DFT results

According to r2SCAN+rVV10, B2H6 on clean GaN(10-10) (coverage 1.01 per nm², reacted: 1 of its B on 1 N, 1 of its H on 1 Ga, rearranged, and in the adsorbate 1 B-H bond opened) (remark: not checked against measurements; other products may be lower) has a reactive adsorption energy from the gas (negative if exothermic) of -2.11 eV.